{"compound": "ordered Ga₀.₂₅Al₀.₇₅P", "space_group": "P4̄3m", "system": "sodium-for-gallium substitution (NaGa), atomically ordered alloy, each species in equilibrium with its pure elemental phase", "method": "hybrid DFT (HSE06)", "remark": "not converged with the cell's size; not checked against measurements", "formation energy at the VBM for charge state +1 [eV]": 3.51}